1. gaseous Zn(OSiMe3), name: (trimethylsiloxo)zinc: ωB97M-V//ωB97X-D3(BJ) Zn 4s character of the vertically ionized orbital 67 %, O 2p character of the vertically ionized orbital 16 %, weight of the vertical-ionisation hole orbital outside the span of the occupied free-atom shells 12 %, root-mean-square (RMS) radius of the orbital from which the electron is removed in vertical ionization 1.9 Å